Simulation summary

SevenNet-l3i5 (machine-learned potential) predicts that LaCuSeSO8 (P3m1) has a lowest optical phonon frequency at Γ (imaginary shown as negative) of -84.66 cm-1.

DFT (r2SCAN) gives tetragonal Fe2Si2U (I4/mmm) (+2.25% (001) biaxial strain) (remark: doubtful) a lowest optical phonon frequency at Γ (imaginary shown as negative) of 94.06 cm-1.

hybrid DFT (HSE06) gives cubic Co2FeZn (Fm-3m) a lowest optical phonon frequency at Γ (imaginary shown as negative) of 172.2 cm-1.

DFT-PBEsol gives tetragonal CoIn3Ni2 (P4/mmm) a lowest optical phonon frequency at Γ (imaginary shown as negative) of 87.77 cm-1.

PET-MAD-S 1.6 (machine-learned potential) predicts that monoclinic In5N2Sb3 (Cm) has a lowest optical phonon frequency at Γ (imaginary shown as negative) of 33.90 cm-1.

PET-MAD-S 1.6 (machine-learned potential) predicts that RbIF6 (R-3m) has a lowest optical phonon frequency at Γ (imaginary shown as negative) of -54.54 cm-1.

DFT-PBEsol gives orthorhombic FeV11 (Immm) a lowest optical phonon frequency at Γ (imaginary shown as negative) of 145.2 cm-1.

SevenNet-l3i5 (machine-learned potential) gives tetragonal Al2CoCrRh4 (P4/mmm) a lowest optical phonon frequency at Γ (imaginary shown as negative) of 94.22 cm-1.

MACE-MPA-0 (machine-learned potential) predicts that tetragonal As2CsMg4P (P4/mmm) has a lowest optical phonon frequency at Γ (imaginary shown as negative) of 29.15 cm-1.

PET-OMat-S (machine-learned potential) predicts that tetragonal Al12CoPt3 (P4/mmm) has a lowest optical phonon frequency at Γ (imaginary shown as negative) of 31.38 cm-1.

MACE-MPA-0 (machine-learned potential) predicts that tetragonal Ag5CrP (P4/mmm) (remark: not the ground state) has a lowest optical phonon frequency at Γ (imaginary shown as negative) of 70.07 cm-1.

HSEsol predicts that tetragonal BCdLiN2 (I-4m2) has a lowest optical phonon frequency at Γ (imaginary shown as negative) of 160.4 cm-1.

MACE-MPA-0+D3(BJ) (machine-learned potential) gives monoclinic Ge2LuO7Sc (C2) a lowest optical phonon frequency at Γ (imaginary shown as negative) of 62.93 cm-1.

MACE-MPA-0 (machine-learned potential) gives rhombohedral Sc6Zn7 (R-3m) a lowest optical phonon frequency at Γ (imaginary shown as negative) of 68.99 cm-1.

MEAM (force field) gives FeNi5 (Cmmm) a lowest optical phonon frequency at Γ (imaginary shown as negative) of 170.3 cm-1.

MACE-MPA-0 (machine-learned potential) gives Fe2AlSi (P4/mmm) a lowest optical phonon frequency at Γ (imaginary shown as negative) of 191.7 cm-1.

EAM (force field) gives tetragonal FeMoTi6 (I4/mmm) a lowest optical phonon frequency at Γ (imaginary shown as negative) of 129.2 cm-1.

PET-OMAD-S (machine-learned potential) gives trigonal Al3CuSc2 (P3m1) a lowest optical phonon frequency at Γ (imaginary shown as negative) of 126.0 cm-1.

DFT-PBEsol predicts that NbCu2 (Immm) has a lowest optical phonon frequency at Γ (imaginary shown as negative) of 126.6 cm-1.

PET-OMat-S (machine-learned potential) gives tetragonal PRhSm (I4_1md) a lowest optical phonon frequency at Γ (imaginary shown as negative) of 81.20 cm-1.

MACE-MPA-0 (machine-learned potential) gives tetragonal Hf3Mg5 (I4/mmm) a lowest optical phonon frequency at Γ (imaginary shown as negative) of 76.19 cm-1.

DFT-PBEsol predicts that trigonal In2Rh2Sn (P-3m1) has a lowest optical phonon frequency at Γ (imaginary shown as negative) of 109.9 cm-1.

PET-OMat-S (machine-learned potential) gives orthorhombic Al2EuPt (Cmcm) a lowest optical phonon frequency at Γ (imaginary shown as negative) of 73.04 cm-1.

MACE-MPA-0 (machine-learned potential) predicts that tetragonal AgNbPd (I4mm) has a lowest optical phonon frequency at Γ (imaginary shown as negative) of 147.7 cm-1.

PET-OMat-S (machine-learned potential) gives Li4MnVAs3O12 (P1) a lowest optical phonon frequency at Γ (imaginary shown as negative) of 70.79 cm-1.

EAM (force field) predicts that Ti2WMoCo8 (P3m1) has a lowest optical phonon frequency at Γ (imaginary shown as negative) of 56.75 cm-1.

PET-OMat-S (machine-learned potential) gives tetragonal Au2IrMg3 (P4/mmm) a lowest optical phonon frequency at Γ (imaginary shown as negative) of 55.67 cm-1.

DFT-PBEsol predicts that tetragonal Co8Ir (I4/mmm) has a lowest optical phonon frequency at Γ (imaginary shown as negative) of 132.2 cm-1.

PET-OMat-S (machine-learned potential) predicts that tetragonal Mo2V5 (I4/mmm) has a lowest optical phonon frequency at Γ (imaginary shown as negative) of 60.26 cm-1.

PET-OMat-S (machine-learned potential) gives tetragonal AlTl8 (I4/mmm) a lowest optical phonon frequency at Γ (imaginary shown as negative) of 20.33 cm-1.

DFT-PBEsol predicts that orthorhombic Li2S2SeSn (Cmc2_1) has a lowest optical phonon frequency at Γ (imaginary shown as negative) of 48.28 cm-1.

MACE-MPA-0 (machine-learned potential) gives tetragonal Pt6SnW (P4/mmm) a lowest optical phonon frequency at Γ (imaginary shown as negative) of 52.33 cm-1.